Simulation summary

RbTlIn2Br8 (I-4) | r2SCAN+rVV10 shifted to the HSE06 gap | onset of direct absorption at 1 per μm: 4.06 eV | computed onset above band gap: 0.10 eV | onset of direct absorption at 10 per μm: 4.16 eV | direct absorption at 589 nm: 0.00 per μm | efficiency of an ideal solar cell 0.5 μm thick by direct absorption: 0.0 %
monoclinic Ba₂CeThO₆ (P2₁/c) | r2SCAN shifted to the HSE06 gap + SOC | onset of direct absorption at 1 per μm: 4.26 eV | computed onset above band gap: 0.52 eV | onset of direct absorption at 10 per μm: 4.76 eV | direct absorption at 589 nm: 0.00 per μm | efficiency of an ideal solar cell 0.5 μm thick by direct absorption: 0.0 %
tetragonal NaCuRhF₆ (P4₂nm) | r2SCAN shifted to the HSE06 gap | onset of direct absorption at 1 per μm: 3.21 eV | computed onset above band gap: 0.00 eV | onset of direct absorption at 10 per μm: 3.24 eV | direct absorption at 589 nm: 0.00 per μm | efficiency of an ideal solar cell 0.5 μm thick by direct absorption: 2.8 %
monoclinic scandium oxyfluoride (ScOF) (P2₁/c) | r2SCAN shifted to the HSE06 gap | onset of direct absorption at 1 per μm: 6.58 eV | computed onset above band gap: 0.04 eV | onset of direct absorption at 10 per μm: 6.67 eV | direct absorption at 589 nm: 0.00 per μm | efficiency of an ideal solar cell 0.5 μm thick by direct absorption: 0.0 %
YInO3 (R-3c) | r2SCAN shifted to the HSE06 gap | onset of direct absorption at 1 per μm: 4.62 eV | computed onset above band gap: 0.32 eV | onset of direct absorption at 10 per μm: 5.58 eV | direct absorption at 589 nm: 0.00 per μm | efficiency of an ideal solar cell 0.5 μm thick by direct absorption: 0.0 %
monoclinic TlCaVO₄ (P2₁/m) | r2SCAN+rVV10 shifted to the HSE06 gap | onset of direct absorption at 1 per μm: 5.07 eV | computed onset above band gap: 0.25 eV | onset of direct absorption at 10 per μm: 5.29 eV | direct absorption at 589 nm: 0.00 per μm | efficiency of an ideal solar cell 0.5 μm thick by direct absorption: 0.0 %
Mg2ScTaO6 (R3) | r2SCAN shifted to the HSE06 gap | onset of direct absorption at 1 per μm: 6.25 eV | computed onset above band gap: 0.14 eV | onset of direct absorption at 10 per μm: 6.33 eV | direct absorption at 589 nm: 0.00 per μm | efficiency of an ideal solar cell 0.5 μm thick by direct absorption: 0.0 %
monoclinic Na₂ScInO₄ (P2/m) | r2SCAN shifted to the HSE06 gap | onset of direct absorption at 1 per μm: 4.77 eV | computed onset above band gap: 0.27 eV | onset of direct absorption at 10 per μm: 5.51 eV | direct absorption at 589 nm: 0.00 per μm | efficiency of an ideal solar cell 0.5 μm thick by direct absorption: 0.0 %
monoclinic Ba₂CoMnAl₂F₁₄ (C2/c) | r2SCAN+U shifted to the HSE06 gap | onset of direct absorption at 1 per μm: 5.53 eV | computed onset above band gap: 0.32 eV | onset of direct absorption at 10 per μm: 9.15 eV | direct absorption at 589 nm: 0.00 per μm | efficiency of an ideal solar cell 0.5 μm thick by direct absorption: 0.0 %
Na3AlF6 (P21/c) | r2SCAN shifted to the HSE06 gap | onset of direct absorption at 1 per μm: 9.63 eV | computed onset above band gap: 0.27 eV | onset of direct absorption at 10 per μm: 9.98 eV | direct absorption at 589 nm: 0.00 per μm | efficiency of an ideal solar cell 0.5 μm thick by direct absorption: 0.0 %
tetragonal FrNaF₂ (P4/nmm) | r2SCAN shifted to the HSE06 gap + SOC | onset of direct absorption at 1 per μm: 7.12 eV | computed onset above band gap: 0.42 eV | onset of direct absorption at 10 per μm: 8.01 eV | direct absorption at 589 nm: 0.00 per μm | efficiency of an ideal solar cell 0.5 μm thick by direct absorption: 0.0 %
trigonal YAl₃Cl₁₂ (P3₁12) | r2SCAN+rVV10 shifted to the HSE06 gap | onset of direct absorption at 1 per μm: 5.59 eV | computed onset above band gap: 0.04 eV | onset of direct absorption at 10 per μm: 7.05 eV | direct absorption at 589 nm: 0.00 per μm | efficiency of an ideal solar cell 0.5 μm thick by direct absorption: 0.0 %
monoclinic Pb₂PaCl₈ (C2/m) | r2SCAN+rVV10 shifted to the HSE06 gap | onset of direct absorption at 1 per μm: 4.28 eV | computed onset above band gap: 1.32 eV | onset of direct absorption at 10 per μm: 5.89 eV | direct absorption at 589 nm: 0.00 per μm | efficiency of an ideal solar cell 0.5 μm thick by direct absorption: 0.5 %
triclinic ordered Cs₀.₅Li₃.₅P₂O₇ (P1̄) | r2SCAN shifted to the HSE06 gap | onset of direct absorption at 1 per μm: 8.09 eV | computed onset above band gap: 0.82 eV | onset of direct absorption at 10 per μm: 8.96 eV | direct absorption at 589 nm: 0.00 per μm | efficiency of an ideal solar cell 0.5 μm thick by direct absorption: 0.0 %
orthorhombic NaSc(SeO₃)₂ (Pnma) | r2SCAN shifted to the HSE06 gap | onset of direct absorption at 1 per μm: 5.61 eV | computed onset above band gap: 0.23 eV | onset of direct absorption at 10 per μm: 5.77 eV | direct absorption at 589 nm: 0.00 per μm | efficiency of an ideal solar cell 0.5 μm thick by direct absorption: 0.0 %
orthorhombic BaSiN₂ (Pnma) | r2SCAN shifted to the HSE06 gap | onset of direct absorption at 1 per μm: 3.54 eV | computed onset above band gap: 0.53 eV | onset of direct absorption at 10 per μm: 3.87 eV | direct absorption at 589 nm: 0.00 per μm | efficiency of an ideal solar cell 0.5 μm thick by direct absorption: 1.2 %
monoclinic Pr₅O₄(TeO₃)₂Br₃ (C2/m) | r2SCAN shifted to the HSE06 gap (remark: 4f levels left out) | onset of direct absorption at 1 per μm: 4.72 eV | computed onset above band gap: 0.01 eV | onset of direct absorption at 10 per μm: 4.82 eV | direct absorption at 589 nm: 0.00 per μm | efficiency of an ideal solar cell 0.5 μm thick by direct absorption: 0.0 %
triclinic NaFeP₂O₈ (P1̄) | r2SCAN+U shifted to the HSE06 gap | onset of direct absorption at 1 per μm: 4.09 eV | computed onset above band gap: 0.10 eV | onset of direct absorption at 10 per μm: 4.21 eV | direct absorption at 589 nm: 0.00 per μm | efficiency of an ideal solar cell 0.5 μm thick by direct absorption: 0.0 %
K3SrCd2Cl9 (P-3m1) | r2SCAN+rVV10 shifted to the HSE06 gap | onset of direct absorption at 1 per μm: 5.18 eV | computed onset above band gap: 0.55 eV | onset of direct absorption at 10 per μm: 5.73 eV | direct absorption at 589 nm: 0.00 per μm | efficiency of an ideal solar cell 0.5 μm thick by direct absorption: 0.0 %
orthorhombic K₅FeO₄ (Pbca) | r2SCAN+U shifted to the HSE06 gap | onset of direct absorption at 1 per μm: 3.42 eV | computed onset above band gap: 0.06 eV | onset of direct absorption at 10 per μm: 4.88 eV | direct absorption at 589 nm: 0.00 per μm | efficiency of an ideal solar cell 0.5 μm thick by direct absorption: 1.6 %
monoclinic C₁₂H₈MnN₄S₂ (C2/c) | r2SCAN+rVV10 shifted to the HSE06 gap | onset of direct absorption at 1 per μm: 3.22 eV | computed onset above band gap: 0.16 eV | onset of direct absorption at 10 per μm: 4.60 eV | direct absorption at 589 nm: 0.00 per μm | efficiency of an ideal solar cell 0.5 μm thick by direct absorption: 2.0 %
monoclinic Li₃CrF₆ (C2/c) | r2SCAN+U shifted to the HSE06 gap | onset of direct absorption at 1 per μm: 6.08 eV | computed onset above band gap: 0.23 eV | onset of direct absorption at 10 per μm: 8.59 eV | direct absorption at 589 nm: 0.00 per μm | efficiency of an ideal solar cell 0.5 μm thick by direct absorption: 0.0 %
triclinic CsTlSnS₃ (P1̄) | r2SCAN+rVV10 shifted to the HSE06 gap | onset of direct absorption at 1 per μm: 3.03 eV | computed onset above band gap: 0.33 eV | onset of direct absorption at 10 per μm: 3.24 eV | direct absorption at 589 nm: 0.00 per μm | efficiency of an ideal solar cell 0.5 μm thick by direct absorption: 3.7 %
triclinic C₇H₅Br₂NO₂ (P1̄) | r2SCAN+rVV10 shifted to the HSE06 gap | onset of direct absorption at 1 per μm: 3.72 eV | computed onset above band gap: 0.07 eV | onset of direct absorption at 10 per μm: 3.79 eV | direct absorption at 589 nm: 0.00 per μm | efficiency of an ideal solar cell 0.5 μm thick by direct absorption: 0.5 %